{"compound": "cubic BaRhSi", "space_group": "P2_13", "system": "under biaxial strain of -1% in the (110) plane", "method": "rMS-RPBEl", "density of states within about 0.4 eV of the Fermi level [states/eV per atom]": 0.683}
{"compound": "tetragonal CoRuTa2", "space_group": "P4/mmm", "system": "under 12 GPa", "method": "SCAN", "density of states within about 0.4 eV of the Fermi level [states/eV per atom]": 0.578, "largest spin moment on one atom [μB]": 1.581}
{"compound": "tetragonal AgAu5Hf4Pd2", "space_group": "I4mm", "system": "I4mm site ordering, fraction of unlike pairs = 40%", "method": "DFT-r2SCAN", "density of states within about 0.4 eV of the Fermi level [states/eV per atom]": 0.287}
{"compound": "GaSb", "space_group": "Pa-3", "system": "-1.6% biaxial strain in the (111) plane", "method": "DFT-PBEsol", "density of states within about 0.4 eV of the Fermi level [states/eV per atom]": 0.209, "energy relative to the unstrained cell [meV/atom]": 4.690, "mean in-plane stress, positive in tension [GPa]": -1.722}
{"compound": "trigonal Pt3S3Se7Ti2", "space_group": "P3m1", "system": "under 1 GPa", "method": "OFR2", "density of states within about 0.4 eV of the Fermi level [states/eV per atom]": 0.267}
{"compound": "tetragonal Co2In3Ni", "space_group": "I4/mmm", "system": "I4/mmm site ordering, fraction of unlike pairs = 67%", "method": "MS1", "density of states within about 0.4 eV of the Fermi level [states/eV per atom]": 0.388, "spin polarisation near the Fermi level [%]": -22.36, "largest spin moment on one atom [μB]": 1.409}
{"compound": "tetragonal La4PS7", "space_group": "P-4m2", "method": "r2SCAN+SOC", "density of states within about 0.4 eV of the Fermi level [states/eV per atom]": 0.163}
{"compound": "rhombohedral Ag3Br8Cu", "space_group": "R-3m", "method": "DFT-PBEsol", "density of states within about 0.4 eV of the Fermi level [states/eV per atom]": 0.855}